Simulation summary

| Crystal | Symmetry | Functional | Remark | Largest atomic magnetic moment [μB] | Saturation magnetic polarisation Js [T] | Absolute DOS spin polarization at EF [%] | Energetic preference for ferromagnetism over the lowest-lying alternative ordering [meV per magnetic atom] |
|---|---|---|---|---|---|---|---|
| tetragonal Ti4Ag9Ga3 | P4/mmm, no. 123 | r²SCAN+rVV10 | the magnetic order is undecided | 0.81 | 0.00 | 0.0 | -1.4 |